{"compound": "Cu8Mg16PtIn7Se32", "space_group": "P1", "method": "r2SCAN+rVV10", "elastic shear modulus [GPa]": 16, "elastic modulus [GPa]": 44}